Calculated properties

Crystal & Symmetry & System & Method & Quadrupole coupling eQVzz/h of ²⁷Al [MHz] & Net spin on the atom (in its Voronoi cell) [electrons] \\
\hline
AlN & - & Zn_Al–Zn_Al center, charge +1, spin 3/2, about Cs symmetry, nucleus: Al with 4 N at 1.87 to 1.91 Å, 1.91 Å from the atom with the most spin, mean of 2 alike, the higher in isotropic coupling's size of 2 such & PBEsol on HSE06 geometries & 4.54 & 0.000 \\
alpha-Al2O3 & R-3c & point defect Re_Al, charge -1, spin 1/2, about C1 symmetry, nucleus: Al with 6 O at 1.81 to 1.98 Å, 3.47 Å from the atom with the most spin & DD-PBE0 on HSE06 geometries & -4.30 & 0.003 \\